DFT results

HF2⁻ attack in aqueous solution that breaks the Si–Si bond of SiF-Si below the dimer of a nine-atom Si(100) cluster passivated with hydrogen (3 added explicit waters, c(etchant) = 1 mol/L, along the associative path) was studied in r2SCAN-D4/SMD//B3LYP-D4 (remark: this method missed its lab check; the change with temperature is unreliable; rough, as its top isn't a saddle; B3LYP-D4 and ωB97M-V disagree, so the saddle may be misplaced), where its log10 of the Eyring rate per bond in s⁻¹ (80 °C, 1 mol/L of etchant) equals 1.1.
initially bare cubic TaN(100), after adsorbing 1.3 F per nm² (0.77 nm² cell) was studied in RPBE//r2SCAN+rVV10 (remark: the starting surface has a lower form), where its work function equals 3.56 eV and its change in work function from the unmodified surface equals 0.62 eV.
Within r2SCAN+rVV10, a free-standing (001) film of 6 cation layers cut from monoclinic (P21/c) HfO2 (2×1 cell, bare, doped with 2 N for O and 1 O vacancy per 53 Å² cell, dopants in the middle layers) (remark: not checked against measurements) is found to have a mean number of cations bound to N of 4, a mean bond length of N of 2.145 Å, a mean Bader charge of N of -1.69 e, a shortest distance from N to O vacancy of 4.04 Å, a shortest distance from N to N of 5.44 Å and a shortest distance from O vacancy to N of 2.24 Å.
Within rev-vdW-DF2, the CH(ads) layer on C49-TiSi2(021) (Si-term., a < c < b) (simulation cell of 1.36 nm² in the surface plane) (remark: not checked against measurements) is found to have a mean formation energy per adsorbate (0.7 per nm², against CH4(g) and H2(g)) of 0.67 eV, a mean formation energy per adsorbate (2.2 per nm², against CH4(g) and H2(g)) of 0.61 eV, a mean formation energy per adsorbate (3.7 per nm², against CH4(g) and H2(g)) of 0.60 eV, a mean formation energy per adsorbate (4.4 per nm², against CH4(g) and H2(g)) of 0.78 eV, a mean formation energy per adsorbate (5.9 per nm², against CH4(g) and H2(g)) of 1.04 eV and a mean formation energy per adsorbate (7.4 per nm², against CH4(g) and H2(g)) of 1.23 eV.
An O interstitial defect in molybdenum (#229) (P_O2 = 1 bar, solid solution only, compounds not considered) was studied in r²SCAN (remark: this method missed its lab check on heats of solution; beyond the dilute limit, so only a formal value), where its log10 of the solubility in O atoms per host atom (100 °C) equals -0.4 and its log10 of the solubility in O atoms per host atom (400 °C) equals -1.6.
Within transition-state theory on rev-vdW-DF2//r2SCAN+rVV10, the etch step (*O)3SiCl + HF(g) → (*O)2SiClF + *OH (HF breaking the Si-O back bond) on SiO2 (amorphous, OH surface density 4.1/nm²) (reaction site: Si, initial bonds to O: 1.61, 1.63 and 1.64 Å, to Cl: 2.01 Å, bond broken: 1.64 Å, cell area: 1.45 nm²) (remark: r2SCAN+rVV10 missed its lab check on barriers; one patch of a glass that a learned potential made; one site of one small amorphous model; the surface is metastable, as it has a lower form) is found to have a log10 of the rate of crossing the barrier in s⁻¹ (from the gas at 1 Torr, per free site, 250 °C) of -3.7, a log10 of the rate of crossing the barrier in s⁻¹ (from the gas at 1 Torr, per free site, 600 °C) of -1.2, a log10 of the rate constant of crossing the barrier in s⁻¹ (from the adsorbed state, 25 °C) of -8.4, a log10 of the rate constant of crossing the barrier in s⁻¹ (from the adsorbed state, 250 °C) of 0.4 and a log10 of the rate constant of crossing the barrier in s⁻¹ (from the adsorbed state, 600 °C) of 5.1.
Within r2SCAN ΔSCF, a substitutional As impurity at the O site in alpha-aluminum(III) oxide (#167) (charge +1, atom: Al with 4 O at 1.73 to 2.21 Å and 1 As at 2.21 Å, 2.2 Å from the defect) (remark: such values missed their lab check, which had only other elements) is found to have a core-level Al 2p binding-energy shift (relative to the perfect crystal) of -0.40 eV, an initial-state part of the Al 2p shift (relative to the perfect crystal) of -0.06 eV and a final-state (screening) part of the Al 2p shift (relative to the perfect crystal) of -0.34 eV.
An O atom (neighbours Ga at 1.91 Å (which has 3 O), Zn at 2.09 Å (3 O), In at 2.17 Å (5 O), In at 2.44 Å (6 O); 2.62 Å from the defect) at an O vacancy holding one H (charge 0; as H on metal; the missing O was bonded to 2 Ga and 1 Zn; nearest metals Zn at 1.7 Å, Ga at 1.7 Å, Ga at 2.7 Å, Ga at 3.6 Å and In at 3.8 Å) in low-density non-crystalline InGaZnO4 (mass density 4.75 g/cm³) was studied in HSE06 on r2SCAN geometries (remark: a learned potential made the glass; it may ionize in a larger cell; this form is never the stable one in HSE06), where its net s spin on the atom (in its PAW sphere) equals 0.011 electrons and its net p spin on the atom (in its PAW sphere) equals 0.057 electrons.
Within CCSD(T)//ωB97X-D3(BJ), the gas-phase dissociative electron attachment e⁻ + B(NMe3) → B⁻ + NMe3 (remark: not checked against measurements) is found to have a thermochemical threshold energy at 0 K of 0.66 eV.
the gas-phase reaction Zr(NMe2)3(OPh) → Zr(NMe2)3 + OPh was studied in CCSD(T)//PBE0-D3(BJ) (remark: not checked against measurements), where its bond dissociation enthalpy at 298 K equals 427.2 kJ/mol.
Within GGA-PBEsol, V_Os–V_Al complex in OsAl (#221) (remark: not checked against measurements; its lowest form is 2 × Os vacancy plus Os on Al's site) is found to have a binding energy (positive if they attract) (2 × Os vacancy and Os on Al's site) of 0.87 eV.
Within LAK on r2SCAN geometries, an In atom (bonded to 6 O at 2.06 to 2.55 Å) in amorphous indium gallium zinc oxide with an atomic ratio of In:Ga:Zn = 1:1:4 (melt-quench model no. 3, without defects) (remark: such values missed their lab check, which had only other elements; a learned potential made the glass; the sign means little, as η is near 1) is found to have a quadrupole coupling C_Q of ¹¹⁵In of -230 MHz.